- monoclinic NiMn<sub>4</sub>Li<sub>3</sub>O<sub>8</sub> (space group C2/m): r2SCAN largest spin moment on one atom 4.260 μB